DFT results

We ran DFT-r2SCAN on 193Ir Mössbauer spectroscopy of tetragonal TiWIr6 (P4/mmm) and found that its mean IS (vs. metallic Ir) is 0.54 mm/s.